Calculated properties

compound	space group	system	functional	remark	result
Lu5Ge3	P6_3/mcm, No. 193	geometry optimized at the r²SCAN level	LAK + Boltzmann transport with a constant mean free path	the same calculation in r2SCAN missed its lab check	normal Hall coefficient at 295 K (low field along a, negative for n-type conduction) -6.59 ×10⁻¹⁰ m³/C; normal Hall coefficient at 295 K in a weak magnetic field parallel to c (negative for n-type conduction) -21.5 ×10⁻¹⁰ m³/C; directionally averaged low-field Hall coefficient R_0 at T = 295 K -11.6 ×10⁻¹⁰ m³/C
gaseous MnO3Cl	-	name: chlorotrioxomanganese	r2SCAN-D4//ωB97X-D3(BJ)	not checked against measurements	vertical detachment energy of the anion 3.58 eV
substrate-free ultrathin film of anatase-type TiO2 (parent space group I41/amd, (100) orientation, 8 cation layers)	-	2×1 periodicity, 4 × (oxygen exchanged for NH) on each of the two faces per 72 Å² cell	r2SCAN+rVV10	not checked against measurements	mean cation Bader charge Q_B in cation layer 1 from the surface, averaged over the upper and lower faces 2.21 e; mean cation Bader charge Q_B in cation layer 2 from the surface, averaged over the upper and lower faces 2.32 e; mean cation Bader charge Q_B in cation layer 3 from the surface, averaged over the upper and lower faces 2.35 e; mean cation Bader charge Q_B in cation layer 4 from the surface, averaged over the upper and lower faces 2.36 e
Al-doped rutile TiO2 with 2 Al replacing Ti and 1 O vacancy per 8 formula units	-	single-domain epitaxial (110) film at 0 K, biaxial strain of -2%, fixed cell, most stable of the arrangements tested, Cm phase, ideal rutile frame with a ≤ b	r2SCAN+rVV10 with PBEsol's Born charges and ε∞	this method missed its lab check; undoped rutile TiO2 comes out much too soft	lowest principal static dielectric constant 20.2; intermediate principal component of the diagonalized static dielectric tensor 23.2; static dielectric constant ε_s (largest principal component) 36.5
SiO2(0001) (α-quartz, 9.7 geminal silanols per nm² as prepared) after adsorption of HCl to a coverage of 2.8 per nm²	-	lateral cell area of 1.44 nm²	r2SCAN+rVV10	-	slab VBM vs. vacuum -8.50 eV; conduction band minimum of the slab relative to vacuum -2.36 eV
Al2Cu	I4/mcm, No. 140	random distribution of interstitial carbon, N_defects/N_sites = 2.9/100	PBEsol	-	shortest C–C distance 3.23 Å; closest C···Cu contact 2.47 Å; closest C···Al contact 1.94 Å; shortest Cu–Cu distance 2.39 Å; closest Cu···Al contact 2.41 Å; shortest Al–Al distance 2.65 Å
monoclinic HfO2	-	V_O defect, charge +1, spin 1/2, on the O site with 3 Hf at a mean 2.08 Å, about C1 symmetry, nucleus: Hf with 6 O at 2.03 to 2.22 Å, with the most spin	PBEsol on HSE06 geometries	-	spin density integrated over the atom's Voronoi cell 0.247 electrons
a 5-atom Ru cluster on bare WC(0001), ending in W	-	lowest flat-lying form	r2SCAN+rVV10	-	shortest Ru-Ru internuclear distance in the cluster 2.61 Å; shortest bond length to surface W 2.48 Å; overall charge state of the cluster from Bader charge analysis -2.24 e; net Hirshfeld spin moment of the cluster 0.0 Bohr magnetons; adhesion energy from a single-point free-cluster reference at the supported geometry (positive if bound) 20.19 eV
C2H2* + O* -> CHC* + OH* on Ru (10-11)	-	-	harmonic transition-state theory on optB88-vdW//rev-vdW-DF2	the same calculation in rev-vdW-DF2 missed its lab check on barriers	log10 of the forward rate constant in site⁻¹ s⁻¹ at 200 °C and unit coverages 0.2; log10 of the forward rate constant in site⁻¹ s⁻¹ at 300 °C and unit coverages 2.5; log10 of the forward rate constant in site⁻¹ s⁻¹ at 400 °C and unit coverages 4.1; 300 °C reverse rate constant per site at unit coverages, log10(k/s⁻¹) 5.0
low-density amorphous structure of InGaZnO4 at 5.53 grams per cubic centimetre	-	Zn atom (bonded to 4 O; 3.49 Å from the defect) at an O vacancy holding one H (charge +1; as H on metal; the missing O was bonded to 2 In, 1 Ga and 1 Zn; nearest metals Ga at 1.7 Å, Zn at 2.0 Å, In at 2.6 Å, In at 2.9 Å and Ga at 3.2 Å)	HSE06 on r2SCAN geometries	such values missed their lab check; a learned potential made the glass	electric quadrupole interaction constant C_Q(⁶⁷Zn) 22.9 MHz
bare TiN(100) surface	-	(cyclopentadienyl)tris(dimethylamido)hafnium adsorbed, lateral cell area: 1.16 nm²	rev-vdW-DF2//r2SCAN+rVV10	not checked against measurements; crowded by its periodic images	adsorption energy for molecular (undissociated) adsorption, negative if favorable -1.65 eV
amorphous In-Ga-Zn-O (In:Ga:Zn = 5:1:6)	-	O atom (bonded to 2 In and 1 Zn; to 2 In and 2 Zn without the defect; 3.73 Å from the defect) at interstitial H (charge +1; as a hydroxyl; nearest metals Zn at 2.5 Å, Zn at 2.6 Å, In at 2.7 Å, In at 3.0 Å and Zn at 3.3 Å)	r2SCAN	such values missed their lab check; a learned potential made the glass	NQCC C_Q for ¹⁷O 4.36 MHz; η (EFG) 0.85
reaction Ni(Cp)* → Ni(cyclo[CCHCHCHCH])* + H* on Al/Ni-terminated NiAl(110)	-	-	rev-vdW-DF2	this method puts whole depositions too far uphill	reaction energy at infinite separation of the adsorbed species 1.05 eV
a-SiO2/β-Ga2O3(-201)	-	O atom (bonded to 2 Si at 1.62 to 1.64 Å with an angle of 154°; 6.2 Å into the amorphous SiO2 from the interface) in a stack	HSE06 ΔSCF	atoms' shifts narrowly missed their lab check; one small model of the interface; includes this model's interface dipole	O 1s core-level shift relative to the mean binding energy inside the β-Ga2O3 1.59 eV
amorphous Al2O3 with 7.2 OH per nm²	-	reaction C2H5O* + H2O → EtOH + OH* at a full inhibitor layer of ethanol (bound by EtOH + OH* → C2H5O* + H2O; 5.4 per nm²), 1.11 nm² cell	rev-vdW-DF2//r2SCAN+rVV10	r2SCAN+rVV10 missed its lab check on layers' densities and losses; one patch of a glass that a learned potential made; the reference surface relaxed to a lower form; the slab has a lower form	activation barrier relative to the adsorbed state 0.82 eV; TS energy relative to separated reactants 0.06 eV; ΔE, separated reactants → adsorbed products -0.07 eV; ΔE, separated reactants → separated products 0.16 eV; ΔE_des (gaseous product) 0.23 eV
gas-phase reaction GeH3(iBu) → GeH2 + isobutane	-	-	transition-state theory on ωB97M-V//PBE0-D3(BJ)	not checked against measurements	log10 of the high-pressure-limit unimolecular rate constant k∞ in s⁻¹ at 200 °C -14.3; log10 of the high-pressure-limit unimolecular rate constant k∞ in s⁻¹ at 300 °C -9.5; log10 of the high-pressure-limit unimolecular rate constant k∞ in s⁻¹ at 400 °C -6.0
InF3(01-12) slab	-	ligand transfer F* + Hhfac → hfac* + HF, which hands hfac to a top In atom (originally bonded to 6 F), lateral cell area of 1.17 nm²	ωB97M-V//r2SCAN+rVV10	not checked against measurements; the product has a lower form	E_rxn, isolated reactants to isolated products 0.42 eV; energy to desorb the gaseous product 1.12 eV
bare RuAl(110) surface	-	C atom (in C4H4S; bonded to H, C and S, and to Al and Ru of the surface) of reacted thiophene (rearranged), adsorption density 1.00 nm⁻²	r2SCAN on r2SCAN+rVV10 geometries	other products may be lower	ground-state partial charge on C from Bader analysis -0.56 e; Bader charge on core-ionised C, counting the hole's positive charge -1.22 e; Bader electrons gained by the adsorbate upon core-hole creation (overestimates the charge transfer) 0.87
free-standing (101) slab of polar orthorhombic (Pca21) Hf0.5Zr0.5O2 with 12 cation layers	-	P_s along c, interleaved Hf and Zr atomic layers, each surface carrying 3 H2O and the positive one donating 1 H⁺ to the negative one, counts per 37 Å² cell	r2SCAN+rVV10	not checked against measurements	mean length of the bonds from OH to its 2 coordinating metal ions at the positive polar termination 2.28 Å; ⟨q_Bader⟩ for OH coordinated by 2 cations on the positive polar face -0.71 e; mean length of the bonds from OH to its 3 coordinating metal ions at the positive polar termination 2.29 Å; ⟨q_Bader⟩ for OH coordinated by 3 cations on the positive polar face -0.69 e; average cation–H2O bond length for 1-fold coordinated H2O on the positive polar surface 2.25 Å; Bader charge averaged over H2O species bonded to 1 cation at the surface with positive bound charge 0.00 e
the gas-phase dissociation ReOF⁻ → ReO⁻ + F	-	-	ωB97M-V//ωB97X-D3(BJ)	not checked against measurements	dissociation energy at 0 K 6.51 eV
zinc at the [1-10] tilt Σ11 (113) symmetric coincidence-site-lattice grain boundary in FCC Cu	-	solute concentration at the boundary of 1 atom/0.85 nm²	PBEsol	only its sign in r2SCAN was checked against measurements	ΔW_sep per solute atom (Rice-Wang), solute at the most stable site of either fracture surface, negative for embrittlement -0.25 eV
Cl-covered Si(001)-2×1, strained by −3.0% in its plane	-	reaction H2(g) + Cl* → H* + HCl(g) (exchange with a surface group; the two bonds swap partners) at a surface Si atom, 2.22 nm² cell	transition-state theory on HSE06-D3(BJ)//r2SCAN+rVV10	not checked against measurements	log10(rate/s⁻¹) per free site from the gas at 1 Torr, 400 °C -11.7; log10(rate/s⁻¹) per free site from the gas at 1 Torr, 600 °C -8.1; log10(rate/s⁻¹) per free site from the gas at 1 Torr, 800 °C -5.8; log10(rate/s⁻¹) per free site from the gas at 1 Torr, 1000 °C -4.2
reaction Ta((CH3)3CN)(N(CH3)2)* → Ta((CH3)3CN)* + N(CH3)2* on N-terminated ε-TaN(10-11)	-	-	rev-vdW-DF2	this method puts whole depositions too far uphill	reaction energy at infinite separation of the adsorbed species 0.38 eV
amorphous In-Ga-Zn oxide (In:Ga:Zn = 1:3:6)	-	O atom (bonded to 1 Ga and 3 Zn at 1.89 to 2.20 Å), defect-free, quenched sample 1	r2SCAN	such values missed their lab check; a learned potential made the glass	NQCC C_Q for ¹⁷O 2.89 MHz; η (EFG) 0.51
In2Li3	R-3m, No. 166	geometry optimized at the r²SCAN level	r2SCAN with spin–orbit coupling	-	mean Fermi velocity v_F 10.3 ×10⁵ m/s
monoclinic ZrO2	P2_1/c, No. 14	Ag_i defect, using elemental reference phases for the atomic chemical potentials	HSE06	a lower state may be missing; not checked against measurements	E_form (E_F at midgap) 3.97 eV; lowest-formation-energy charge state at midgap 1 e; formation energy (charge +3, Fermi level at VBM) -1.56 eV; formation energy (charge +2, Fermi level at VBM) -0.27 eV; formation energy (charge +1, Fermi level at VBM) 1.33 eV; formation energy (charge -1, Fermi level at VBM) 10.62 eV
porous organosilicate glass (SiCOH) with two methyl groups to three Si (modelled as Si27C18O45H54)	-	one Xe atom, at one cell's lowest site, centred 3.01 Å from the nearest atom of the undisturbed glass, closest contact Xe to H 3.25 Å	rev-vdW-DF2 on r2SCAN+rVV10 geometries	not checked against measurements; the glass is a bond-switching model	incorporation energy E_inc (free-gas reference, negative means bound) -0.24 eV
Si0.5Ge0.5(100)(2×1) with one H per dimer atom	-	etch step (*Ge)2(*SiH)GeF + HF(g) + H2O(g) → (*Ge)2GeF2 + *SiH2 + H2O(g) (HF breaking the Ge-Si dimer bond, with H2O as the proton's relay), lateral cell area of 1.22 nm²	HSE06-D3(BJ)//r2SCAN+rVV10	not checked against measurements; one random arrangement of the alloy	coadsorption energy of the two molecules before reaction (negative = bound) -0.89 eV; E_rxn, isolated reactants to isolated products -0.62 eV; reaction energy from the separated reactants to the adsorbed products, before desorption -0.89 eV; energy to desorb the gaseous product 0.27 eV
AlN	-	Ru_Al defect, net magnetization 0 μB (q = +1), 1 μB (q = 0)	HSE06	such values missed their lab check	relaxation energy in charge state +1, from the equilibrium geometry of charge state 0 0.78 eV; mean number of phonons emitted (Huang–Rhys factor) on relaxing in charge state +1 from the charge 0 geometry 12; effective phonon energy ħΩ in charge state +1, along the +1/0 configuration coordinate 54 meV; relaxation energy in charge state 0, from the equilibrium geometry of charge state +1 0.78 eV; mean number of phonons emitted (Huang–Rhys factor) on relaxing in charge state 0 from the charge +1 geometry 13; effective phonon energy ħΩ in charge state 0, along the +1/0 configuration coordinate 53 meV
bare Mo(110)	-	MoCl5 adsorbed on a full inhibitor layer of pentanenitrile (bound by BuCN → C5H8N* + ½ H2; 2.6 per nm²), less one molecule per cell,, 1.54 nm² cell, gas at 10 Pa	transition-state theory on optB88-vdW//r2SCAN+rVV10	not checked against measurements; with estimated vibrations	base-10 logarithm of the equilibrium fractional coverage of the intact adsorbate at 400 °C, without reactions 0.0
CH3C* + O* -> CH2C* + OH* on Ni (111)	-	-	harmonic transition-state theory on r2SCAN+rVV10//rev-vdW-DF2	the same calculation in rev-vdW-DF2 missed its lab check on barriers	log10 of the forward rate constant in site⁻¹ s⁻¹ at 200 °C and unit coverages 1.2; log10 of the forward rate constant in site⁻¹ s⁻¹ at 300 °C and unit coverages 3.2; log10 of the forward rate constant in site⁻¹ s⁻¹ at 400 °C and unit coverages 4.6; 300 °C reverse rate constant per site at unit coverages, log10(k/s⁻¹) 4.8
amorphous In-Ga-Zn-O (In:Ga:Zn = 3:1:2)	-	O atom (neighbours In at 2.08 Å (which has 5 O), In at 2.10 Å (5 O), In at 2.16 Å (5 O)), pristine, quenched model 1, 1 eV broadening, energies calibrated against the measured ZnO peak	LAK with a full core hole on r2SCAN geometries	not checked against measurements; a learned potential made the glass	cross section at the 1st of 3 maxima in the O K-edge NEXAFS spectrum 1.04 Mb; O K-edge XAS peak cross-section (peak 2 of 3) 0.39 Mb; σ_peak (O K-edge XAS, peak 3 of 3) 0.70 Mb